Compound; Symmetry; Case; Functional; Remark; Result
Cd₂MgCu₃P₄; #111; -; GGA-PBEsol; doubtful: the cell and its end members may not have kept one structure; alloy formation enthalpy from the P4̄3m parent compounds Cu₃Cd₃P₄ and Cu₃Mg₃P₄ 3.153 meV per atom
TaVO4; Cmmm; (100) surface, 13.1 Å film; GGA-PBEsol; -; E_surf 0.99 J m-2
(100)-oriented Nb₂CN surface; #44; 9.0 Å slab; GGA-PBE; -; E_surf 2.65 J m-2
(110)-oriented rock salt ScN surface; -; 8.0 Å slab; RPBE; -; work function φ 2.99 eV
(010)-oriented Al₃GaAs₃Sb surface; #8; 10.2 Å slab; PBE+D3(BJ); -; calculated smallest direct gap 0.943 eV
(110)-oriented alpha-LiFeO2-type InLiO₂ surface; -; 7.7 Å slab; HSE06@PBE; -; calculated smallest direct gap 2.950 eV
SnPbSeTe; #160; Bi replacing Pb, doped with 14.3% bismuth; GGA-PBEsol; -; "length of lattice vector a 4.385 Å; lattice constant c 21.58 Å; mean dopant–neighbour distance over the 6 closest atoms 3.063 Å; ΔV/V (per-atom volumes) 0.844 %"
PTeAsSe₂; #8; free-standing 2D crystal, 1L nanosheet; PET-OMat-S+D3(BJ) (machine-learned potential); -; cleaving energy 0.52 J m-2
GaInSe₂; #160; free-standing 2D crystal, 1L nanosheet; PBE0@PBE; doubtful; ionization potential (IP) 6.86 eV
(0001)-oriented InScO₃ surface; #148; 19.1 Å slab; r2SCAN meta-GGA; -; ionization potential (IP) 6.38 eV
AlB2-type ScB2; P6/mmm; -; GGA-PBE; -; (ρλ)_c 11.22 10⁻¹⁶ Ω m²
Hf4Ti2SiGeO16; Pmmm; -; MACE-MPA-0 (machine-learned potential); -; "G_VRH 106.2 GPa; Young's modulus E in the Hill approximation 272.4 GPa; highest Γ-point phonon frequency of the simulation cell 784.6 cm^-1; ν (Hill average) 0.282; polycrystalline longitudinal elastic wave velocity v_l 6.969 km s⁻¹; v_t (polycrystal) 3.840 km s⁻¹"